Within transition-state theory on rev-vdW-DF2//r²SCAN+rVV10, the reaction Ge2H6 → GeH3* + GeH3* (opening one of the surface's Si-Ge bonds) on (2×1)-reconstructed Si0.5Ge0.5(100) with each dimer atom capped by one H (1.22 nm² cell, gas at 10 Pa) (remark: this method missed its lab check on sticking probabilities; a lower path may exist; one random arrangement of the alloy; with estimated vibrations) is found to have a decadic logarithm of the rate coefficient in s⁻¹ for reaction out of the adsorbed state at 250 °C of -8.9. Within transition-state theory on rev-vdW-DF2//r²SCAN+rVV10, the reaction O-H* + SiH3Cl → O-SiH2Cl* + H2 on methylated amorphous SiO2 with 2.8 × 10¹⁴ Si-CH3/cm² and 1.4 × 10¹⁴ OH/cm² (SiOCH model) (1.45 nm² cell, gas at 10 Pa) (remark: this method missed its lab check on sticking probabilities; one patch of a glass that a learned potential made; the slab may have a lower form; with estimated vibrations) is found to have a log10 of the net turnover frequency in s⁻¹ at 150 °C, neglecting competing reactions of -12.4, a log10 of the net turnover frequency in s⁻¹ at 250 °C, neglecting competing reactions of -9.9, a log10 of the net turnover frequency in s⁻¹ at 350 °C, neglecting competing reactions of -8.2 and a log10 of the net turnover frequency in s⁻¹ at 450 °C, neglecting competing reactions of -7.0. Within DD-r²SCAN, a vacancy of Mg next to a vacancy of Mg in MgO in Fm-3m (in its lowest form at each charge) (remark: the pair may not be bound; the supercell may bias an open shell's anisotropy; not checked against measurements) is found to have a minimum dE_f/dε over defect orientations for biaxial tensile strain in the (001) plane, q = -3, EF at the VBM of -171 meV/%, a max. slope of formation energy vs. (001) biaxial tensile strain across orientational variants of the defect, q = -3, EF = VBM of -155 meV/%, a strain derivative of the defect formation energy for uniaxial stress along [110] (tensile strain positive), charge state -3, EF at the VBM, minimum over defect orientations of -94 meV/% and a maximum strain derivative of the defect formation energy over orientations, uniaxial tension along [110], charge state -3, Fermi level at the VBM of -52 meV/%. The intrinsic stacking fault on (111) in InP (indium phosphide) in #216 (under 2% compressive biaxial strain in the plane, repeated every 48 Å) was studied in TASK on r²SCAN geometries (remark: not checked against measurements; a shift away from the gap comes only from the repetition), where its computed bandgap narrowing equals -0.004 eV, its ΔEv relative to the perfect crystal equals 0.006 eV and its conduction band minimum relative to that of the pristine bulk equals 0.011 eV. The reaction O-H* + Ru(tmm)(CO)3 → O-Ru(CO)3(tmm·H)* (Ru(tmm)(CO)3 = tricarbonyl(trimethylenemethane)ruthenium) at a full inhibitor layer of aniline (bound by aniline + OH* → C6H6N* + H2O; 2.7 per nm²) on amorphous TiO2 with 4.1 OH per 100 Å² of surface (1.46 nm² cell, gas at 10 Pa) was studied in transition-state theory on optB88-vdW//r²SCAN+rVV10 (remark: not checked against measurements; an unconfirmed saddle; one patch of a glass that a learned potential made; other bonds change too; with estimated vibrations), where its base-10 logarithm of the reverse rate coefficient in s⁻¹ at 250 °C equals -4.5. the gas-phase dissociation HfF(NMe2)⁺ → Hf(NMe2) + F⁺ was studied in ωB97M-V//ωB97X-D3(BJ) (remark: not checked against measurements), where its dissociation energy at 0 K equals 17.65 eV. F_i–H_i in InGaZnO4 (IGZO) in #10 (with its cations ordered, net spin 1 μB at charge +1 and 0 μB at charge 0) was studied in HSE (remark: the same atoms are lower as another defect; such barriers missed their lab check, and real ones can be far lower), where its classical thermal barrier for electron capture from the 1D configuration-coordinate model, starting charge state +1 equals 0.13 eV. the gas-phase ion-pair formation e⁻ + C5Me5 → C10H14⁺ (SMILES C=C1C(C)=C(C)C(C)=C1C) + H⁻ + e⁻ (parent molecule: pentamethylcyclopentadienyl radical) was studied in B2GP-PLYP-D3(BJ)//ωB97X-D3(BJ) (remark: not checked against measurements), where its thermochemical threshold at 0 K equals 8.65 eV. Within r²SCAN, a free-standing 0.77 nm thick (100) film of Ir (iridium) in #225 (4 atomic layers, with 6.7 F atoms/nm² adsorbed in an ordered layer on the top face) is found to have a Fermi-level DOS normalized per conductor atom of 1.29 states/(eV atom). Within r²SCAN, the Σ19 (116)[1-10] STGB in fcc Rh (remark: not checked against measurements) is found to have a Griffith work of fracture to the crystal's plain, relaxed surfaces of 4.04 J m-2 and an energy per unit area to cleave the defect-free crystal along the boundary planes of 5.45 J m-2. a pair of neutral Rh and Tl atoms in vacuum (lowest electronic state found, spin-unrestricted) was studied in scalar-relativistic r²SCAN, where its twice the total spin projection (2S_z) at 1 Å equals 2, its twice the total spin projection (2S_z) at 1.2 Å equals 2, its twice the total spin projection (2S_z) at 1.3 Å equals 0.00, its twice the total spin projection (2S_z) at 1.4 Å equals 0.00, its twice the total spin projection (2S_z) at 1.5 Å equals 0.00 and its twice the total spin projection (2S_z) at 1.6 Å equals 0.00. Within optB88-vdW//rev-vdW-DF2, Ti(NH)Br3(ads) → TiBr3(ads) + NH(ads) on mixed-terminated (N/Ti) TiN(100) (remark: the same calculation in rev-vdW-DF2 missed its lab check) is found to have a forward barrier Ea,fwd, referenced to the adsorbed reactant of 2.56 eV.